First-principles data

formula  symmetry  system  method  result
tetragonal Lu3Ni2Au  P4/mmm, No. 123  -  HSE06  softest optical mode frequency at q = 0 (negative if unstable) 45.09 1/cm
orthorhombic Au3Cu2  Immm, No. 71  -  PBEsol  softest optical mode frequency at q = 0 (negative if unstable) 67.20 1/cm
orthorhombic IrBiS  Pca2_1, No. 29  -  PBEsol  softest optical mode frequency at q = 0 (negative if unstable) 83.81 1/cm
orthorhombic SbO2At  Cmcm, No. 63  -1% (001) biaxial strain  r2SCAN+D3(BJ)  softest optical mode frequency at q = 0 (negative if unstable) -31.42 1/cm
tetragonal MgTiAgIn  P4mm, No. 99  -  HSE06  softest optical mode frequency at q = 0 (negative if unstable) 82.56 1/cm
tetragonal Ba2TaO4  I4/mmm, No. 139  under an applied pressure of 4 GPa  HSE06  softest optical mode frequency at q = 0 (negative if unstable) 92.42 1/cm
orthorhombic In3AlPAs3  Pmm2, No. 25  under an applied pressure of 2 GPa  r2SCAN  softest optical mode frequency at q = 0 (negative if unstable) 46.70 1/cm
tetragonal FePd2Cu  P4/mmm, No. 123  uniaxially strained by -1.5% along [001]  PBEsol  softest optical mode frequency at q = 0 (negative if unstable) 113.5 1/cm
triclinic ZnCdSn2P3As  P1, No. 1  +2% biaxial strain parallel to (001), zero out-of-plane strain  PBEsol  softest optical mode frequency at q = 0 (negative if unstable) 64.15 1/cm
In2Se  P-3m1  -  HSE06  softest optical mode frequency at q = 0 (negative if unstable) 77.53 1/cm
tetragonal AuCd2InS4  I-42m, No. 121  -  SevenNet-0 (machine-learned potential)  softest optical mode frequency at q = 0 (negative if unstable) -44.11 1/cm
TiCu2Al  P2/m  -  EAM (force field)  softest optical mode frequency at q = 0 (negative if unstable) 65.79 1/cm
hexagonal LuYPd4Al2  P-6m2, No. 187  -  PBEsol  softest optical mode frequency at q = 0 (negative if unstable) 77.33 1/cm; ρ_ab (phonon-limited, 300 K) 12.90 micro-ohm cm; phonon contribution to the c-axis resistivity at room temperature 23.63 micro-ohm cm; electron-phonon mass enhancement parameter λ 0.336; average distance an electron travels between collisions at room temperature 8.414 nm
tetragonal Hf2ZrRh  P4/mmm, No. 123  uniaxially strained by -1.6% along [110]  PET-MAD-S 1.6 (machine-learned potential)  softest optical mode frequency at q = 0 (negative if unstable) 82.82 1/cm
tetragonal Y3Ru2In  P4/mmm, No. 123  +1% (110) biaxial strain  SevenNet-l3i5 (machine-learned potential)  softest optical mode frequency at q = 0 (negative if unstable) 44.49 1/cm
γ-titanium monoaluminide  P4/mmm, No. 123  -  PET-OMAD-S (machine-learned potential)  softest optical mode frequency at q = 0 (negative if unstable) 267.9 1/cm